{"compound": "cubic MnKF₃", "method": "r²SCAN+U, by a search for non-collinear orders", "net magnetic moment (non-collinear calculation) [μB per formula unit]": 0.00}
{"compound": "FeTlSe₂", "space_group": "No. 12", "method": "r²SCAN, by a search for non-collinear orders", "net magnetic moment (non-collinear calculation) [μB per formula unit]": 0.00}
{"compound": "h-ScFeO₃", "method": "r²SCAN+U, by a search for non-collinear orders", "net magnetic moment (non-collinear calculation) [μB per formula unit]": 0.00}
{"compound": "Cr₂ScMn₃O₉", "space_group": "No. 185", "method": "r²SCAN, by a search for non-collinear orders", "net magnetic moment (non-collinear calculation) [μB per formula unit]": 0.00}
{"compound": "YMnIn", "space_group": "P-62m", "method": "r²SCAN, by a search for non-collinear orders", "net magnetic moment (non-collinear calculation) [μB per formula unit]": 0.00}
{"compound": "AlIr₂Mn₂", "space_group": "No. 139", "method": "r²SCAN, by a search for non-collinear orders", "net magnetic moment (non-collinear calculation) [μB per formula unit]": 0.00}